First-principles data

According to PBEsol, Fe5Ga2Sn (space group I4/mmm) has an E_form of -0.03 eV atom⁻¹.
According to r²SCAN, Cd3STe2 (space group Imm2) has an E_form of -0.62 eV atom⁻¹.
At the revTPSS level, InGa3PNAs2 (space group Pmm2) (remark: doubtful: it includes the strain energy of another functional's geometry) shows an E_form of -0.11 eV atom⁻¹.
According to r2SCAN+SOC, CsPo (space group Pbam) (remark: doubtful: it includes the strain energy of another functional's geometry) has an E_form of -0.88 eV atom⁻¹.
At the r²SCAN level, Mn3Au4In (space group I4/mmm) (remark: not the ground state; doubtful: it includes the strain energy of another functional's geometry) shows an E_form of -0.28 eV atom⁻¹.
According to MACE-MPA-0 (machine-learned potential), Ir3Pt4Cu (space group P4/mmm) has an E_form of 0.05 eV atom⁻¹.
At the r²SCAN level, V4ZnSnC2 (space group P-6m2) shows an E_form of -0.40 eV atom⁻¹.
At the r2SCAN+rVV10 level, ZrTi3Pt4In2Sb2 (space group C2) (remark: doubtful: it includes the strain energy of another functional's geometry) shows an E_form of -0.92 eV atom⁻¹.
At the PBEsol level, RbLiHgSe2 (space group I-4m2) shows an E_form of -0.89 eV atom⁻¹.
According to PET-MAD-S 1.6 (machine-learned potential), La4ZnAg2In (space group R-3m) has an E_form of -0.38 eV atom⁻¹.
According to PBEsol, Cd6S5Se (space group P31m) has an E_form of -0.63 eV atom⁻¹.
According to SevenNet-0 (machine-learned potential), K3Tl2AuO2Te (space group P-4m2) has an E_form of -0.86 eV atom⁻¹.